First-principles data

crystal & space group & case & functional & remark & result \\
\hline
gaseous AlCl & - & name: aluminium monochloride & binary-encounter-Bethe (BEB) theory on G0W0 levels//ωB97X-D3(BJ) & not checked against measurements & peak position of the electron-impact ionization cross section 56 eV \\
Aurivillius-phase Bi2O9SrTa2 & Cmc21, orthorhombic & Pt atom occupying a Ta lattice site & hybrid DFT (HSE06) & the carriers may be the host's own; a charge may not be stable & highest stable defect charge state 5 e \\
Ni3Si & Pm-3m, cubic & Co atom occupying a Ni lattice site, chemical-potential range limited by precipitation of the pure elements or by vacancies forming spontaneously, without other compounds as competing phases & PBEsol on r2SCAN geometries & not checked against measurements & solution energy of Co under Ni-rich conditions, relative to bulk Co 0.34 eV; solution energy of Co under Si-rich conditions, relative to bulk Co -0.36 eV \\
amorphous SiO2 with 4.1 Si-CH3 per nm² & - & etch step (*O)2Si(CH3)2 + H2O(g) → (*O)2Si(CH3)(OH) + CH4(g) (H2O replacing CH3), at the Si that starts bonded to O at 1.64, O at 1.65, C at 1.84 and C at 1.85 Å, whose 1.85 Å bond breaks, 1.45 nm² cell & HSE06-D3(BJ)//r2SCAN+rVV10 & not checked against measurements; one patch of a glass that a learned potential made; one site of one small amorphous model & E_ads of the reactant (negative if bound) -0.41 eV \\
Pt at the Σ5 (210)[001] symmetric tilt grain boundary in bcc Mo & - & one solute atom per 0.89 nm² & RPBE & the same calculation in r2SCAN missed its lab check & minimum segregation energy over all sites, relative to a substitutional site in bulk Mo (negative if bound) -1.12 eV \\
H-terminated 4H-SiC(0001) (one H per surface Si atom) & - & etch step (*C)3Si• + Cl2(g) → (*C)3SiCl + Cl(g) (the dangling bond taking Cl from Cl2), A_cell = 0.98 nm² & r2SCAN+rVV10 & on the hexagonally stacked one of this polytype's two terraces & new Si-Cl bond length in the product 2.07 angstrom \\
hafnon (HfO4Si) & - & Mn atom occupying a Hf lattice site, total magnetic moment 3 μB for q = 0 and 4 μB for q = -1 & DD-r2SCAN & such barriers missed their lab check, and real ones can be far lower & nonradiative hole capture barrier in the Marcus approximation, charge state -1 before capture 0.02 eV \\
amorphous Al2O3 on amorphous In3GaZn2O8 & - & O vacancy (charge 0; 2.1 Å into the amorphous Al2O3 from the interface; nearest its centre are Al at 1.5 Å, Al at 1.5 Å and O at 2.6 Å) in a stack & PBEsol on HSE06 geometries & atoms' shifts narrowly missed their lab check; one small model of the interface & defect-induced initial-state Al 2p core-level shift for one atom 3.3 Å from the defect center 0.06 eV; initial-state contribution to the defect-induced O 1s binding-energy shift ΔEB, averaged over 2 atoms 3.4 Å from the defect center (algebraically lower of 2 distinct shifts at that distance) 0.05 eV; initial-state O 1s BE shift due to the defect for the atom with the higher of 2 distinct values 3.4 Å from its center 0.10 eV \\
pristine AlN(10-10) & - & C atom (in C9H24HfN3; bonded to 3 H and N; C-N 1.47 Å) of reacted Hf(NEtMe)4 (split into C9H24HfN3 (on Al and N) and C3H8N (on Al)), adsorption density 0.59 nm⁻² & PBEsol ΔSCF on r2SCAN+rVV10 geometries & not checked against measurements; other products may be lower & core-level shift of C 1s, referenced to C bonded to 3 H and N in isolated Hf(NEtMe)4, mean of 4 such atoms -0.54 eV \\
hydroxylated hexagonal La2O3(0001), with 10.0 OH per nm² & - & band of the O-H stretch of OH bonded to three La (the higher in wavenumber of 2 such; 3 modes per cell) at the reacting site before the step O-H* + MoO2Cl2 → O-MoO2Cl* + HCl, 1.2 nm² cell & r2SCAN+rVV10 & one of several forms of this termination & mean bond distance of the stretching bonds 0.961 angstrom; Cartesian interatomic force constant along the bond 50.4 eV/Å² \\
the gas-phase ligand exchange ReCl5 + SiH2Cl2 → ReHCl4 + SiHCl3 & - & - & ωB97X-D3(BJ) & - & distance between the newly bonded Re and H atoms in the first product 1.63 angstrom; MBO of the newly formed Re–H bond in product 1 0.94; Hirshfeld atomic charge of rhenium in product 1 0.43 e; distance between the newly bonded Si and Cl atoms in the second product 2.03 angstrom; Mayer bond order of the new Si-Cl bond in the second product 1.22; Si Hirshfeld charge (product 2) 0.35 e \\
amorphous Ga2O3 & - & Ga atom (bonded to 4 O; 3.48 Å from the defect) at an O vacancy holding two H (charge +2; as one H on metal and a hydroxyl; the missing O was bonded to 3 Ga; nearest metals Ga at 1.8 Å, Ga at 1.9 Å, Ga at 2.3 Å, Ga at 3.0 Å and Ga at 3.7 Å) & DFT (r2SCAN) & such values missed their lab check; a learned potential made the glass & gallium-71 quadrupolar coupling C_Q -21.2 MHz; quadrupolar asymmetry parameter ηQ 0.73 \\
hydroxylated (001) surface of monoclinic HfO2 with 7.6 bridging OH groups per nm² & - & surface Hf atom (bonded to 6 O, and to Cl of the adsorbate; 1.1 Å below the adsorbate-free surface's top heavy atom) beside reacted HCl (split into Cl (on Hf) and H (on O)), adsorption density 0.95 nm⁻² & r2SCAN ΔSCF on r2SCAN+rVV10 geometries & its lab check passed, but had no case like this; other products may be lower; less sure for a transition metal in a compound & Hf 4f7/2 CLS relative to the substrate component 0.44 eV; initial-state contribution to the substrate-referenced hafnium 4f7/2 binding-energy shift 0.26 eV; final-state term of ΔEB(Hf 4f7/2) relative to the substrate peak 0.18 eV \\
diamond cubic Si & Fd-3m & Al on Si's site next to interstitial Cr, charge 0, C3v symmetry & DFT (r2SCAN) & - & smallest bond length r(Al–Si) at the defect centre (64-site cell, one-point Brillouin-zone sampling) 2.351 angstrom; total spin moment m_spin 5 μB \\
clean p(2×2)-reconstructed Si0.5Ge0.5(100) surface with asymmetric dimers & - & Cl atom (bonded to Ge of the surface) of reacted ClF3 (split into Cl (on Ge) and 3 × F (on Si)), adsorption density 0.82 nm⁻² & r2SCAN ΔSCF on r2SCAN+rVV10 geometries & not checked against measurements; one random arrangement of the alloy; other products may be lower & XPS chemical shift of Cl 2p3/2 vs. Cl bonded to 3 F in ClF3(g) -9.55 eV; initial-state Cl 2p3/2 chemical shift referenced to Cl bonded to 3 F atoms in the free ClF3 molecule -6.60 eV; Cl 2p3/2 final-state shift (screening part only) vs. Cl bonded to 3 F in ClF3(g) -2.95 eV \\
the aqueous reaction H2O + H12OSi6 (SMILES O[SiH]1[SiH2][SiH2][SiH2][SiH2][SiH2]1) → SiH(OH)2(SiH2SiH2SiH2SiH2SiH3) & - & undissociated molecules at 1 mol/L in pure water, no explicit solvent & PBE0-D3(BJ)/SMD//B3LYP-D4 & checked against only a few measurements & Gibbs free energy of reaction at 25 °C -61.9 kJ mol⁻¹ \\